Mn2FeSn (space group #40)
functional: MACE-MPA-0 (machine-learned potential)
incompressibility: 82 GPa

Ga2Al2PAs3 (space group #38)
functional: PBEsol
incompressibility: 74 GPa

Y2Ni2BiSb (space group #160)
functional: PET-OMat-S (machine-learned potential)
incompressibility: 83 GPa

ordered PbTe0.25S0.75 (space group #221)
functional: PBE
incompressibility: 47 GPa

ordered Nb0.25Ta0.75Se2 (space group #12)
functional: PET-OMat-S (machine-learned potential)
incompressibility: 65 GPa

Mo2Si3C5 (space group Imm2)
functional: PET-MAD-S 1.6 (machine-learned potential)
incompressibility: 197 GPa

Si2GeC (space group #115)
functional: GFN1-xTB (tight binding)
incompressibility: 125 GPa

ordered HgS0.5Se0.5 (space group #156)
functional: PET-OMat-S (machine-learned potential)
incompressibility: 45 GPa

MoCoSi (space group #216)
functional: SevenNet-0 (machine-learned potential)
incompressibility: 183 GPa

thorite (thorium silicate)
functional: MACE-MPA-0 (machine-learned potential)
incompressibility: 157 GPa

Si3C (space group #44)
functional: Tersoff (force field)
incompressibility: 145 GPa

Nb2Cr2CN (space group #99)
functional: PBEsol
incompressibility: 299 GPa

YScSi2O7 (space group #5)
functional: PBE
incompressibility: 143 GPa

Yb4S3O (space group #221)
functional: PBE
incompressibility: 68 GPa

InGaB6N4P4 (space group #8)
functional: PET-OMAD-S (machine-learned potential)
incompressibility: 136 GPa

Ga5P2As2Sb (space group #8)
functional: PET-MAD-S 1.6 (machine-learned potential)
incompressibility: 65 GPa

SnSiGe4N8 (space group Pm)
functional: PET-OMAD-S (machine-learned potential)
incompressibility: 136 GPa

BiSbSTe2 (space group R3m)
functional: PBE+D3(BJ)
incompressibility: 39 GPa

Hg2ZnSeTe2 (space group #44)
functional: Stillinger-Weber (force field)
incompressibility: 49 GPa

Sn3GeSi2 (space group #44)
functional: PET-OMAD-S (machine-learned potential)
incompressibility: 55 GPa

Ti2TaNbCo12 (space group #139)
functional: PET-OMat-S (machine-learned potential)
incompressibility: 204 GPa

Ta2NbN3 (space group #174)
functional: MACE-MPA-0 (machine-learned potential)
incompressibility: 362 GPa

Fe2Co6PdPtNi6 (space group #121)
functional: PET-OMat-S (machine-learned potential)
incompressibility: 177 GPa

AlInI6O18 (space group #143)
functional: SevenNet-0+D3(BJ) (machine-learned potential)
incompressibility: 31 GPa

Bi2InSbTe3Se3 (space group #8)
functional: PET-OMat-S+D3(BJ) (machine-learned potential)
incompressibility: 37 GPa

MgZnGe2O6 (space group #146)
functional: PBEsol
incompressibility: 179 GPa

CaMgRb2F6 (space group #225)
functional: PBE+D3
incompressibility: 56 GPa

lanthanum arsenate (LaAsO4) (space group #141)
functional: PBE
incompressibility: 104 GPa

Hf4TeSe6S (space group P3m1)
functional: PBE+D3(BJ)
incompressibility: 34 GPa

HfPbSi4N8 (space group R3m)
functional: PET-MAD-S 1.6 (machine-learned potential)
incompressibility: 171 GPa

InCu2Sb (space group #187)
functional: PET-OMat-S (machine-learned potential)
incompressibility: 81 GPa

cubic antiperovskite Ca3GeO
functional: SevenNet-0 (machine-learned potential)
incompressibility: 58 GPa